First-principles data

HSE06//r2SCAN+rVV10 gives the removal of one surface atom as SrBr2(g) on tetragonal SrTiO$_3$(001) with a SrO top layer, initially bare, after 5.0 HBr per nm² are adsorbed (1.21 nm² supercell) (remark: not checked against measurements; a rebuilt layer, which a real surface needn't reach; an upper bound) a removal energy (at the easiest site found, with any ligands taken from the surface) of 2.83 eV.

rev-vdW-DF2//r2SCAN+rVV10 gives the removal of one surface atom as Pd(g) on initially clean Pd(100) after adsorption of 13.2 Cl atoms per nm² (1.21 nm² supercell) (remark: not checked against measurements; a rebuilt layer, which a real surface needn't reach; an upper bound; its electronic state is in doubt; r2SCAN+rVV10's magnetism here may be an artefact) a removal energy (at the easiest site found, with any ligands taken from the surface) of 4.11 eV.

rev-vdW-DF2//r2SCAN+rVV10 gives the removal of one surface atom as GeH4(g) on asymmetric-dimer Si$_{0.5}$Ge$_{0.5}$(100)-p(2×2) dosed from the pristine state to 8.2 adsorbed H per nm² (1.23 nm² supercell) (remark: not checked against measurements; a rebuilt layer, which a real surface needn't reach; an upper bound; its electronic state is in doubt; one random arrangement of the alloy) a removal energy (at the easiest site found, with any ligands taken from the surface) of 3.97 eV.

RPBE//r2SCAN+rVV10 gives the removal of one surface atom as Mo(g) on initially clean Mo(211) after adsorption of 2.1 S atoms per nm² (0.97 nm² supercell) (remark: not checked against measurements; an upper bound; r2SCAN+rVV10's magnetism here may be an artefact) a removal energy (at the easiest site found, with any ligands taken from the surface) of 6.27 eV.

HSE06//r2SCAN+rVV10 predicts that the removal of one surface atom as SiF3(g) on Si(111), with one F on each top Si atom, after adsorbing 10.4 F per nm² (1.15 nm² cell) (remark: not checked against measurements; a rebuilt layer, which a real surface needn't reach; an upper bound) has a removal energy (at the easiest site found, with any ligands taken from the surface) of 2.24 eV.

r2SCAN+rVV10 gives the removal of one surface atom as GeF(g) on H-terminated Ge(111) surface, one H atop each top Ge atom, after F substitution of 7.2 H nm⁻² (1.25 nm² supercell) (remark: not checked against measurements; an upper bound) a removal energy (at the easiest site found, with any ligands taken from the surface) of 4.47 eV.

rev-vdW-DF2//r2SCAN+rVV10 predicts that the removal of one surface atom as SiI4(g) on 4H-SiC(000$\bar{1}$) with each top C singly capped by H, 9.2 H per nm² of which are replaced by I (0.98 nm² supercell) (remark: not checked against measurements; an upper bound; on the hexagonally stacked one of this polytype's two terraces; this coverage is unstable against its neighbours, or a lower structure was missed) has a removal energy (at the easiest site found, with any ligands taken from the surface) of -2.70 eV.

HSE06//r2SCAN+rVV10 predicts that the removal of one surface atom as GaF3(g) on GaN(10$\bar{1}$0) with one NH$_2$ on each top Ga and one H on each top N, after adsorption of 8.1 HF per nm² (0.99 nm² supercell) (remark: not checked against measurements; an upper bound) has a removal energy (at the easiest site found, with any ligands taken from the surface) of 3.68 eV.

RPBE//r2SCAN+rVV10 predicts that the removal of one surface atom as CCl4(g) on diamond(111), with one H on each top C atom, after replacing 4.6 H per nm² by Cl (0.88 nm² supercell) (remark: not checked against measurements; an upper bound) has a removal energy (at the easiest site found, with any ligands taken from the surface) of 9.41 eV.

rev-vdW-DF2//r2SCAN+rVV10 predicts that the removal of one surface atom as AsH3(g) on initially bare GaAs(110), after adsorbing 8.9 H per nm² (1.35 nm² cell) (remark: not checked against measurements; an upper bound) has a removal energy (at the easiest site found, with any ligands taken from the surface) of 2.10 eV.

r2SCAN+rVV10 gives the removal of one surface atom as AuCl(g) on initially bare Au(100), after adsorbing 5.9 Cl per nm² (1.34 nm² cell) (remark: not checked against measurements; an upper bound) a removal energy (at the easiest site found, with any ligands taken from the surface) of 3.68 eV.

HSE06//r2SCAN+rVV10 predicts that the removal of one surface atom as H2O(g) on fluorinated anatase TiO2(101), with 5.2 terminal F and 5.2 bridging F per nm², after adsorbing 6.9 HF per nm² (1.16 nm² supercell) (remark: not checked against measurements; a rebuilt layer, which a real surface needn't reach; an upper bound) has a removal energy (at the easiest site found, with any ligands taken from the surface) of 0.94 eV.

rev-vdW-DF2//r2SCAN+rVV10 predicts that the removal of one surface atom as PBr3(g) on InP(110) + 5.4 Br/nm² (adsorbed on the bare surface) (1.47 nm² supercell) (remark: not checked against measurements; a rebuilt layer, which a real surface needn't reach; an upper bound) has a removal energy (at the easiest site found, with any ligands taken from the surface) of 3.67 eV.

rev-vdW-DF2//r2SCAN+rVV10 gives the removal of one surface atom as H2O(g) on amine-functionalized monoclinic HfO$_2$(001) with 3.8 NH$_2$/nm² and 3.8 OH/nm², both in bridging sites, after HF adsorption at 3.8 molecules/nm² (1.05 nm² supercell) (remark: not checked against measurements; a rebuilt layer, which a real surface needn't reach; an upper bound; the starting surface has a lower form) a removal energy (at the easiest site found, with any ligands taken from the surface) of 1.87 eV.

RPBE//r2SCAN+rVV10 gives the removal of one surface atom as ZrCl4(g) on ZrN(100) + 14.3 Cl/nm² (adsorbed on the bare surface) (0.84 nm² supercell) (remark: not checked against measurements; a rebuilt layer, which a real surface needn't reach; an upper bound; its electronic state is in doubt; the slab may be too thin; this coverage is unstable against its neighbours, or a lower structure was missed) a removal energy (at the easiest site found, with any ligands taken from the surface) of -0.33 eV.

rev-vdW-DF2//r2SCAN+rVV10 gives the removal of one surface atom as NH3(g) on AlN(0001) (0.75 ML OH and 0.25 ML H$_2$O filling the Al top sites) + 1.0 HCl adsorbed per nm² (1.00 nm² supercell) (remark: not checked against measurements; a rebuilt layer, which a real surface needn't reach; an upper bound; the polar slab has an unscreened field; the starting surface has a lower form) a removal energy (at the easiest site found, with any ligands taken from the surface) of 0.96 eV.

rev-vdW-DF2//r2SCAN+rVV10 predicts that the removal of one surface atom as YBr3(g) on initially bare bixbyite Y2O3(111), after replacing 6.2 O per nm² by 2 Br each (1.94 nm² cell) (remark: not checked against measurements; a rebuilt layer, which a real surface needn't reach; an upper bound) has a removal energy (at the easiest site found, with any ligands taken from the surface) of 2.34 eV.